DFT results

wurtzite AlN co-doped with Mg (8.33% of cation sites) and Zr (8.33% of cation sites), (0001) film, εxx = εyy = -2%, single SQS cell (Al40Mg4Zr4N48), single ferroelectric domain
functional: LDA
remark: not checked against measurements
elastic constant C11: 371 GPa
elastic constant C12: 169 GPa
elastic constant C13: 126 GPa
elastic constant C33: 345 GPa
elastic constant C44: 90 GPa

Pt (Fm-3m), free-standing 0.42 nm thick (110) film, 3 atomic layers, 300 K, current along [001]
functional: r2SCAN on rescaled PBEsol geometries
remark: not checked against measurements
conductance per unit width in the ballistic limit: 7.79 G₀/nm
specific ballistic conductance Gb/A: 1.44 ×10¹⁵ S/m²
ballistic conductance per unit area relative to bulk: 0.698
conductivity normalised by its bulk value at the same constant τ: 0.638
relative contribution of the majority spin channel to the total ballistic conductance: 44 %

In-Ga-Zn oxide (amorphous, 3:2:1 metal atomic ratio), In atom (neighbours O at 2.02, 2.16, 2.19, 2.21 and 2.25 Å; nearest metal Ga at 2.96 Å; 2.54 Å from the defect) at an O vacancy (charge +2; the missing O was bonded to 3 In and 1 Ga; nearest metals In at 2.1 Å, In at 2.5 Å, In at 2.5 Å, Ga at 2.8 Å and Ga at 3.7 Å)
functional: r2SCAN
remark: such values missed their lab check, which had only other elements; a learned potential made the glass
indium-115 quadrupolar coupling C_Q: -330 MHz
quadrupole asymmetry parameter η: 0.30

Ge (germanium) (No. 227), uniaxial tension along [111] superimposed on a constant hydrostatic tensile stress of 2 GPa, other stress components relaxed, stress and strain relative to the hydrostatic state
functional: r2SCAN
ε_trans (⊥ load, ⊥ [1-10]) at ε_axial = +1%: -0.1 %
ε_trans (⊥ load, ⊥ [1-10]) at ε_axial = +2.5%: -0.2 %
ε_trans (⊥ load, ⊥ [1-10]) at ε_axial = +5%: -0.4 %
ε_trans (⊥ load, ⊥ [1-10]) at ε_axial = +7.5%: -0.5 %
ε_trans (⊥ load, ⊥ [1-10]) at ε_axial = +10%: -0.7 %
ε_trans (⊥ load, ⊥ [1-10]) at ε_axial = +12.5%: -0.7 %

SrRuO3/t-PbTiO3 (P4mm)/SrRuO3 (001) junction with SrO-terminated electrodes at zero bias (short circuit), 17 cation planes thick, ending in TiO2, cubic perovskite SrRuO3 strained to fit the film, abrupt single-domain model, with Hf in place of all the outermost cations at its top interface, polarized toward the top interface, at the interface that the polarization points away from
functional: r2SCAN+rVV10
remark: not checked against measurements
interface distance d from the film's terminal cations to the electrode's first atomic layer: 2.07 Å
first-layer buckling of the electrode: 0.24 Å
QTAIM charge per unit area on the closer half of the electrode: 2.40 e/nm²
average Bader charge of the film's outermost O atoms: -1.29 e
maximum protrusion of film oxygen beyond the film's outermost cations: 0.23 Å

Al3Zr (zirconium trialuminide) (No. 221), Al_Zr-V_Zr pair
functional: RPBE
remark: the same calculation in r2SCAN missed its lab check on diffusion in compounds
effective formation energy at 300 °C and exact stoichiometry: 2.11 eV

otherwise clean Si(001)-2×1 with one Ge atom in the nearest like top site not bonded to the site, reaction SiH2* → SiH* + H* (decomposition of an adsorbed fragment; the group's H moves to a surface Si atom that is two bonds from its site) bridging the two atoms of one dimer (Si and Si), lateral cell area of 2.36 nm²
functional: RPBE//r2SCAN+rVV10
remark: not checked against measurements; the path was followed in a higher electronic state
E_rxn: 0.21 eV

In-Ga-Zn oxide (amorphous, 2:2:1 metal atomic ratio), O atom (bonded to 3 In and 1 Zn; 3.24 Å from the defect) at interstitial H (charge -1; as H on metal; nearest metals In at 1.9 Å, In at 2.0 Å, Zn at 2.5 Å, Ga at 2.7 Å and Zn at 3.1 Å)
functional: r2SCAN
remark: such values missed their lab check; a learned potential made the glass; usually not the lowest form at this charge; includes a lasting rearrangement of the glass
¹⁷O QCC (C_Q): -3.16 MHz
quadrupole asymmetry parameter η: 0.17

vacuum-separated ZrO2 (-111) slab containing 6 cation layers and constructed from the monoclinic structure (space group P21/c), Gd-doped in the top cation layer, 2 Gd on Zr sites and 1 oxygen vacancy per 44 Å², unpassivated
functional: one-shot HSE06 on r2SCAN+rVV10 orbitals and geometries
remark: not checked against measurements; the k-mesh can miss a band edge; 4f levels left out
ionization energy (IE) on the side nearer the dopant atoms: 6.52 eV
ionization potential on the side away from the dopants: 7.60 eV
electron affinity (EA) at the face closest to the dopants: 1.44 eV
electron affinity (EA) at the face farther from the dopants: 2.52 eV
computed band-gap energy (counting any surface states): 5.08 eV

dissociative electron capture by NiF(OH) in the gas phase giving NiF + OH⁻
functional: PBE0-D3(BJ)//ωB97X-D3(BJ)
remark: not checked against measurements
thermochemical threshold at 0 K: 2.57 eV

clean tungsten (110) surface, reaction Hf(OiPr)4 → C12H27HfO4* + H* (by C-H scission; Hf(OiPr)4 = tetraisopropoxohafnium) at a full inhibitor layer of butanethiol (bound by BuSH → C4H9* + S* + ½ H2; 2.7 per nm²), slab cell with a surface area of 1.48 nm²
functional: r2SCAN+rVV10
remark: an unconfirmed saddle
transition-state Bader charge of the reacting W atom: 0.39 e
transition-state Bader charge of the reacting C atom: -0.28 e
transition-state Bader charge of the reacting H atom: -0.10 e

oxygen at the coincidence-lattice interface of molybdenum (110) with the nitrogen-terminated (0001) face of WC-type TaN, 1 solute per 1.05 nm², 15:14 surface unit cell match, twist angle 0.4°, TaN strain 1.4% and -0.7%
functional: PBEsol
remark: the same calculation in r2SCAN missed its lab check; an idealized interface, with no sites tried inside the TaN; the fracture surfaces are metastable
Rice-Wang change in work of separation per solute atom, solute on the Mo fracture surface (negative if embrittling): -2.39 eV